Task: estimate the MACE-MPA-0 (machine-learned potential) result for AlTaTiC (space group P-3m1, trigonal) (ordered P-3m1 structure with 17% unlike-atom pairs).
Answer: energy measured from that of the P-3m1 ordering with an unlike-pair fraction of 0% -4.399 meV per atom